Calculations on Al(Me-amd)(C₂H₅) surface species on Al/Ru-terminated RuAl(110) (Me-amd: N,N'-dimethylacetamidinate) with rev-vdW-DF2 (remark: this method missed its lab check) yield a formation energy (against Al(s), CH4(g), NH3(g) and H2(g)) of 2.61 eV.
Calculations on AlClI₃* on Al-terminated Ni₂Al₃(10-11) with optB88-vdW//rev-vdW-DF2 (remark: the same calculation in rev-vdW-DF2 missed its lab check; an adsorbate has partly split; some starts fell apart, so it may be short-lived) yield a formation energy (against Al(s), HCl(g), HI(g) and H2(g)) of -7.57 eV.
With HISS, we obtain for O_i defect in amorphous In-Ga-Zn oxide, cation ratio In:Ga:Zn = 1:1:4 (site stable as a peroxide at charge 0, O coordinated by Zn (2.00 Å) and In (2.20 Å), its partner O by Zn (1.97 Å) and Zn (1.99 Å), with EF at the CBM and the chemical potential taken from ½O₂) (remark: a learned potential made the glass; not checked against measurements, and a related check on crystals missed; one site in one model) a formation energy (charge 0) of 0.38 eV.
Calculations on RhO(EtCp) adsorbed on Rh(100) with r²SCAN+rVV10//rev-vdW-DF2 (remark: the same calculation in rev-vdW-DF2 missed its lab check; a bond is so stretched that an adsorbate may be little more than its pieces) yield a formation energy (against Rh(s), CH4(g), H2O(g) and H2(g)) of 6.15 eV.
Calculations on CH2CH2OH adsorbed on Ru(0001) precovered with 2.0 CH2CHCHCH2 per nm² (1.02 nm² cell) with r²SCAN+rVV10//rev-vdW-DF2 (remark: the same calculation in rev-vdW-DF2 missed its lab check on clean surfaces) yield a formation energy (against CH4(g), H2O(g) and H2(g)) of 1.51 eV and a change in adsorption energy from the clean surface (positive if weaker) of 0.34 eV.
With optB88-vdW//rev-vdW-DF2, we obtain for TiBr adsorbed on Al-terminated Al3Ti(110) precovered with 5.7 Al(CH3) per nm² (1.4 nm² cell) (remark: the same calculation in rev-vdW-DF2 missed its lab check on clean surfaces; the layer rearranges into a lower form than its reference; the search may have missed a lower arrangement of the layer) a formation energy (against Ti(s), HBr(g) and H2(g)) of -2.39 eV.
With r²SCAN, we obtain for O at an interstitial site in amorphous Ga-Zn oxide (Ga:Zn = 2:1 at. ratio) (at a site where it rests at charge 0 as a peroxide ion, with O bonded to Ga at 1.96 Å, Zn at 2.02 Å, and O bonded to Zn at 1.98 Å, Ga at 1.98 Å, Fermi level at the conduction band minimum, against ½O2) (remark: a learned potential made the glass; not checked against measurements, and a related check on crystals missed; one site in one model) a formation energy (charge 0) of 0.91 eV.
Calculations on cyclo[CCCH2CH2CHCHCH2CH2] adsorbed on Ir(100) with rev-vdW-DF2 (remark: this method missed its lab check) yield a formation energy (against CH4(g) and H2(g)) of 5.59 eV.